DFT results

Compound & Space group & System & Functional & Result \\
\hline
Hf3TiN4 & Pmm2 & -1.5% [001] uniaxial strain & r2SCAN & energy relative to the unstrained cell 3.986 meV/atom; uniaxial stress, positive in tension -7.593 GPa \\
Ba2TiSnO6 & P4/mmm & biaxially strained by -2.4% in the (100) plane, cell otherwise fixed & PBE & energy relative to the unstrained cell 19.93 meV/atom; mean in-plane stress, positive in tension -9.858 GPa \\